SiC (space group F-43m), compression ∥ [110], all other σij = 0
functional: RPBE
compressive true stress σ_true at 0.8% compressive strain: 3.61 GPa
compressive true stress σ_true at 2% compressive strain: 9.36 GPa
compressive true stress σ_true at 4% compressive strain: 19.7 GPa
compressive true stress σ_true at 6% compressive strain: 31.2 GPa
compressive true stress σ_true at 8% compressive strain: 43.9 GPa
compressive true stress σ_true at 10% compressive strain: 57.9 GPa

bixbyite In2O3, In-site Sc (Sc_{In}), indium site of C2 point symmetry, charge q = +2, scattering from mobile carriers omitted, [defect] = 1 × 10²⁶ m⁻³
functional: PBEsol (partly with r2SCAN force constants) + T-matrix and Boltzmann transport
remark: the same calculation in r2SCAN missed its lab check on dopants that give free carriers; the defect's scattering is probably a little low
mean inverse phonon lifetime at 0.5 THz from defect-induced force-constant changes alone: 0.048 ns⁻¹
mean inverse phonon lifetime at 1 THz from defect-induced force-constant changes alone: 0.70 ns⁻¹
mean inverse phonon lifetime at 1.5 THz from defect-induced force-constant changes alone: 3.4 ns⁻¹
mean inverse phonon lifetime at 2 THz from defect-induced force-constant changes alone: 13 ns⁻¹
mean inverse phonon lifetime at 3 THz from defect-induced force-constant changes alone: 73 ns⁻¹
mean inverse phonon lifetime at 4 THz from defect-induced force-constant changes alone: 73 ns⁻¹

β-Si3N4(0001) with 6.0 NH2 and 6.0 NH per nm², band of the wag of NH2 bonded to two Si (one mode per cell) at the reacting site after the step N-H* + MoF6 → N-MoF5* + HF, 1.5 nm² cell
functional: DFT (PBEsol)
remark: not checked against measurements; other bonds also changed, which the equation doesn't show; the product may have lower forms
out-of-plane IR intensity per cell: 11 km/mol

Ga–As bond oxidation in Ga(OH)2(H2O)-AsH2 (GaAs model cluster) by aqueous HO2⁻, microsolvated by 3 additional H2O, c(etchant) = 1 mol/L, oxidation in multiple steps
functional: PBE0-D3(BJ)/SMD//B3LYP-D4
remark: this method missed its lab check; includes the metal's uptake of water; the metal may hold too few waters
Gibbs energy of the third intermediate relative to the separated reactants (with the bond whole and a new group other than water on the metal after the oxidant has split, 25 °C): -266.6 kJ/mol
TS4 free energy relative to the separate reactants at 25 °C (Ga-As breaks, 2 H transfers): -258.8 kJ/mol

AlN (space group P63mc), (10-11) surface plane, wurtzite structure, 18.9 Å slab, relaxed in the 1×1 cell, cut between atomic planes 0.39 Å apart, with Al outermost on both sides, on one of the slab's two faces, for the outermost Al atom
functional: r2SCAN meta-GGA
remark: may depend on the slab's thickness
shortest Al-N interatomic distance, lower of 2 distinct values: 1.784 angstrom
longer of the 2 distinct Al–N nearest-neighbour distances: 1.863 angstrom
minimum of the 2 distinct atomic moments: 0.01 μ_B
atomic magnetic moment, the higher of its 2 distinct values: 0.09 μ_B

the reaction Hf(CH3O)(CH3)* → Hf(CH3O)* + CH3* on Si-terminated HfSi(210) (axes b < c < a)
functional: optB88-vdW//rev-vdW-DF2
remark: this method puts whole depositions too far uphill
ΔE_rxn (species adsorbed separately): 1.15 eV

(2×1)-reconstructed Si0.5Ge0.5(100) with each dimer atom capped by a single Cl, surface Cl atom (bonded to Zn of the adsorbate; 0.8 Å below the adsorbate-free surface's top heavy atom) beside reacted ZnEt2 (split into C2H5ClZn (with Cl from the slab, on Cl) and C2H5 (on Ge)), surface coverage 0.82 nm⁻²
functional: HSE06 ΔSCF on r2SCAN+rVV10 geometries
remark: its lab check passed, but had no case like this; one random arrangement of the alloy; other products may be lower
EB(Cl 2p3/2) (adsorbate-free surface E_vac = 0, calibrated to one experimental line): 203.99 eV

alpha-Al2O3 (space group R-3c), Al-site Li (Li_{Al}), M_tot = 1 μ_B at q = -1, M_tot = 0 μ_B at q = -2
functional: HSE06 hybrid DFT
remark: the carrier changes its orbital on the way; such barriers missed their lab check, and real ones can be far lower
Marcus barrier for valence-band hole capture by the -2 charge state: 0.01 eV

H–Si(100)(2×1) with one Si–H bond per dimer atom, O atom (in C6H14O3V; bonded to C and V; one of 2 alike) of the adsorbed product of the step Si-H* + VO(OiPr)3 → Si-VO(OiPr)2* + iPrOH, surface coverage 0.85 nm⁻²
functional: r2SCAN ΔSCF on r2SCAN+rVV10 geometries
remark: its lab check passed, but had no case like this; the product may have lower forms; less sure, as electrons probably drifted into a level that the hole pulls down
EB(O 1s) (adsorbate-free surface E_vac = 0, calibrated to one experimental line): 536.18 eV

a regular Al-O bond near the interface of Al2O3 on Si(001), 1.8 Å into the amorphous Al2O3 from interface 1, the upper (001) face of Si against Al2O3, total charge 0, reaction: Al-O + H2O → Al-OH + H-O
functional: r2SCAN meta-GGA
remark: one path at one site in one model; an end point may not be fully relaxed; the path dips below its start; not checked against measurements
initial-state energy relative to the isolated neutral site and gas-phase H2O: -0.08 eV

N2H4* → NH2NH* + H* on Ru(10-15) with 0.6 p-cymene molecules per nm² preadsorbed, 1.69 nm² cell, cymene: p-cymene
functional: r2SCAN+rVV10//rev-vdW-DF2
remark: the same calculation in rev-vdW-DF2 missed its lab check on clean surfaces' barriers; the search may have missed a lower arrangement of the layer
forward activation barrier from the adsorbed reactant: 0.67 eV
Ea,rev (from separately adsorbed products): 1.24 eV

intermediate 2 for HF2⁻/NH4⁺ cleavage of the Ge–Si bond in GeH(OH)2–SiH3, a cluster model of SiGe, in water, 3 further explicit waters, etchant at 1 mol/L, its parts already together, associative path; at this point: with the bond broken and a new group on the center
functional: ωB97M-V/SMD//B3LYP-D4
intrinsic atomic orbital partial charge on the central germanium atom: 1.54 e
IAO partial charge of the leaving silicon atom: -0.24 e
Wiberg bond index (WBI) for the new Ge-F bond: 0.56

a-GaZnO (Ga:Zn = 5:1), O atom (neighbours Ga at 1.82 Å (which has 5 O), Zn at 1.89 Å (4 O), Zn at 1.99 Å (3 O); 2.48 Å from the defect) at an O vacancy (charge 0; the missing O was bonded to 2 Ga and 2 Zn; nearest metals Zn at 1.6 Å, Ga at 1.6 Å, Zn at 2.2 Å, Ga at 2.3 Å and Ga at 3.2 Å), broadening = 1 eV, energy calibrated to expt. ZnO peak
functional: r2SCAN with a full core hole
remark: not checked against measurements; a learned potential made the glass
oxygen K-edge photoabsorption cross section at peak 1 of 3: 1.16 Mb
peak absorption cross section at the oxygen K edge (2nd peak out of 3): 0.53 Mb
O K-edge absorption cross section at the 3rd of 3 peaks: 0.41 Mb

a-InZnO (In:Zn = 1:2), O atom (bonded to 2 In and 2 Zn at 2.04 to 2.28 Å), quenched, defect-free, sample ID 5
functional: LAK on r2SCAN geometries
remark: such values missed their lab check; a learned potential made the glass
¹⁷O C_Q: -2.67 MHz

isolated Ag adatom on a 1T-ZrS2 monolayer
functional: r2SCAN+rVV10
remark: may depend on the cell and k-mesh
minimum adatom–S distance at the TS of the lowest-barrier hop: 2.43 angstrom
Δz from the clean surface's topmost atom, at the saddle point of the hop with the lowest activation energy: 1.48 angstrom
net Bader charge at the saddle point of the lowest-energy hopping path: 0.54 e
size of the adatom's Hirshfeld spin moment at the activated state of the easiest hop: 0.00 μ_B

1T-SnS2 monolayer, free-standing, with adjacent upper-face and lower-face S vacancies at minimum separation and one Ca atom
functional: HSE06+rVV10 on r2SCAN+rVV10 geometries
remark: the same calculation in r2SCAN+rVV10 missed its lab check; may not be converged
relative energy of the permeation transition state (reference: isolated atom): -2.17 eV
transition-state energy for passing through the sheet, relative to an adatom on the pristine sheet: 1.63 eV

SiH3(NiPr2) adsorption complex on clean Ti(0001), molecular adsorption, coverage 0.84 nm⁻²
functional: vdW-DF2
remark: the same calculation in r2SCAN+rVV10 missed its lab check; at best metastable, as a reacted form is lower in r2SCAN+rVV10
adsorption energy (negative if bound): -0.43 eV

a-InZnO (In:Zn = 5:1), In atom (bonded to 6 O; 3.80 Å from the defect) at interstitial H (charge -1; as a hydroxyl; nearest metals Zn at 2.4 Å, Zn at 2.4 Å, Zn at 2.5 Å, In at 2.5 Å and In at 3.1 Å)
functional: r2SCAN meta-GGA
remark: not checked against measurements; a learned potential made the glass; metals trap two of the electrons, and in HSE06 such forms are almost never as stable as charge +1; includes a lasting rearrangement of the glass; without the cell's charged background, about 0.2 eV higher per unit of positive charge; with the core hole its sign may differ
In 1s BE shift (initial state only) vs. mean In BE of the defect-free film: -0.47 eV
initial-state chemical shift of the In 1s XPS binding energy from the same atom's defect-free value: -0.10 eV

Rh (space group Fm-3m), (111) cleavage through a layer of substitutional Y on Rh sites, Γ_Y = 4.0 nm⁻² (1 per 4 primitive 2D cells), cell charge q = 0, cleaved between atomic planes spaced by 2.19 Å
functional: RPBE on rescaled r2SCAN geometries
remark: not checked against measurements; may be of another magnetic state
change in rigid work of separation per Y atom relative to the pure crystal: -0.57 eV
peak cohesive stress in unrelaxed cleavage, approximated by the stress at r2SCAN's peak-stress opening: 24.9 GPa
relative change in cohesive strength vs. the pure crystal (estimated at the r2SCAN peak-stress separation): -16.5 %

N/W(110) with 7.1 N atoms nm⁻² adsorbed on the originally clean surface, A = 0.85 nm² per surface cell
functional: r2SCAN+rVV10
number of broken back bonds per cell: 0

amorphous In-Ga-Zn oxide (In:Ga:Zn = 3:1:1), O atom (neighbours Zn at 2.05 Å (which has 4 O), Zn at 2.08 Å (4 O), In at 2.10 Å (5 O), In at 2.16 Å (4 O); 2.46 Å from the defect) at an O vacancy (charge +2; the missing O was bonded to 3 In and 1 Zn; nearest metals In at 2.5 Å, In at 2.6 Å, Zn at 2.7 Å, In at 2.9 Å and In at 3.4 Å)
functional: LAK ΔSCF on r2SCAN geometries
remark: not checked against measurements; a learned potential made the glass; without the cell's charged background, about 0.2 eV higher per unit of positive charge
XPS chemical shift ΔEb of the O 1s level relative to its mean in the defect-free film: 0.78 eV

polar Pca2₁ phase of Hf0.5Zr0.5O2 with 6.25 cat.% La and 6.25 cat.% Ta, -2% biaxially strained (001) film, disorder represented by a single Hf14Zr14La2Ta2O64 SQS, concerted polarization flip, polar and spacer layers exchanging roles
functional: DFT (PBEsol)
remark: the same calculation in r2SCAN+rVV10 missed its lab check; real films switch at far lower fields
intrinsic coercive field from the maximum slope of the switching path, forward: 11.1 MV/cm
theoretical intrinsic coercivity from the steepest slope of the polarization-reversal path, backward: 11.5 MV/cm

MgO, Mg-site Na complexed with Mg-site Na (Na_{Mg}–Na_{Mg}), most stable geometry for each charge state
functional: r2SCAN meta-GGA
remark: the pair may not be bound; not checked against measurements
lowest principal value of the elastic dipole tensor for q = -2, EF = E_VBM (positive = expansive): 11.9 eV
second-largest principal value of the elastic dipole tensor Pij at q = -2 with the Fermi level at the valence band edge (positive sign for expansion): 12.5 eV
highest elastic dipole principal value for the defect with charge -2, Fermi level at the top of the valence band (expansion positive): 13.9 eV

[Hg(C2H3O2)2(H2O)4](aq), octahedral, singlet, ligand bound by 2 carboxyl O; ligand, in any protonation state: acetate
functional: B3LYP-D4/C-PCM with 12 explicit outer waters
mean mercury–carboxyl oxygen bond length: 2.220 angstrom
average mercury–water bond length: 2.575 angstrom
number of solute–H···OH₂ hydrogen bonds to the outer waters: 4
count of accepted hydrogen bonds from outer-sphere water: 6